* the gas-phase dissociative ionization e⁻ + SiH3(CF3) → SiH2(CF3) + H⁺ + 2 e⁻: CCSD(T)//ωB97X-D3(BJ) (remark: not checked against measurements) Eth (thermochemical, 0 K) 17.56 eV
* the gas-phase dissociative ionization e⁻ + GaMe(O2CH) → GaMe + O2CH⁺ (rearranged) + 2 e⁻: PBE0-D3(BJ)//ωB97X-D3(BJ) (remark: not checked against measurements) Eth (thermochemical, 0 K) 10.74 eV
* the gas-phase dissociative ionization e⁻ + TaOI2 → TaI2⁺ + O + 2 e⁻: ωB97M-V//ωB97X-D3(BJ) (remark: not checked against measurements) Eth (thermochemical, 0 K) 15.49 eV
* Br⁻ + IrCl3⁺ ion-pair channel of gas-phase IrCl3Br under electron impact: r2SCAN-D4//ωB97X-D3(BJ) (remark: not checked against measurements; a ground state's spin is unsure) Eth (thermochemical, 0 K) 8.01 eV
* gas-phase EI fragmentation pathway AlCl3(NH3) + e⁻ → [AlCl3]⁺ + NH3 + 2e⁻: CCSD(T)//ωB97X-D3(BJ) (remark: not checked against measurements) Eth (thermochemical, 0 K) 13.11 eV
* gas-phase dissociative ionization e⁻ + Co(CO)2(NO)(NCMe) → Co(CO)2(NO) + MeCN⁺ + 2 e⁻, NCMe: acetonitrile: ωB97M-V//ωB97X-D3(BJ) (remark: not checked against measurements; spin-contaminated) Eth (thermochemical, 0 K) 12.74 eV
* gas-phase dissociative attachment (e + Nb(OH)2 → OH⁻ + Nb(OH)): PBE0-D3(BJ)//ωB97X-D3(BJ) (remark: not checked against measurements) Eth (thermochemical, 0 K) 3.79 eV
* the gas-phase dissociative ionization e⁻ + ReCl2 → ReCl + Cl⁺ + 2 e⁻: r2SCAN-D4//ωB97X-D3(BJ) (remark: not checked against measurements; a ground state's spin is unsure) Eth (thermochemical, 0 K) 17.80 eV
* gas-phase ion-pair formation e⁻ + GeH3(NHtBu) → GeH2(NHtBu)⁺ + H⁻ + e⁻: ωB97M-V//ωB97X-D3(BJ) (remark: not checked against measurements) Eth (thermochemical, 0 K) 8.98 eV
* gas-phase dissociative ionization e⁻ + Hf(NMe2)4 → Hf(NMe2)3 + NMe2⁺ + 2 e⁻: PBE0-D3(BJ)//ωB97X-D3(BJ) (remark: not checked against measurements; a ground state's spin is unsure; the ion is taken intact, though it has a lower isomer) Eth (thermochemical, 0 K) 12.64 eV
* the gas-phase dissociative ionization e⁻ + SnCl3(NMe2) → SnCl2(NMe2)⁺ + Cl + 2 e⁻: B2GP-PLYP-D3(BJ)//ωB97X-D3(BJ) (remark: not checked against measurements) Eth (thermochemical, 0 K) 11.16 eV
* gas-phase dissociative electron attachment e⁻ + SnCl2(SMe2) → SnCl(SMe2) + Cl⁻: ωB97M-V//ωB97X-D3(BJ) (remark: not checked against measurements) Eth (thermochemical, 0 K) 0.47 eV
* dissociative ionization of gaseous SF3Cl into SF3 + Cl⁺ + 2 e⁻ by electron impact: CCSD(T)//ωB97X-D3(BJ) (remark: not checked against measurements) Eth (thermochemical, 0 K) 15.28 eV
* gas-phase dissociative electron attachment e⁻ + RuCpCl(CO) → RuCl(CO) + Cp⁻: B2GP-PLYP-D3(BJ)//ωB97X-D3(BJ) (remark: not checked against measurements; a ground state's spin is unsure) Eth (thermochemical, 0 K) 2.61 eV
* gas-phase dissociative electron attachment e⁻ + MoCl(OMe) → MoCl⁻ + OCH3: B2GP-PLYP-D3(BJ)//ωB97X-D3(BJ) (remark: not checked against measurements; a ground state's spin is unsure) Eth (thermochemical, 0 K) 2.59 eV
* F⁻ + GeBr⁺ ion-pair channel of gas-phase GeFBr under electron impact: PBE0-D3(BJ)//ωB97X-D3(BJ) (remark: not checked against measurements) Eth (thermochemical, 0 K) 9.36 eV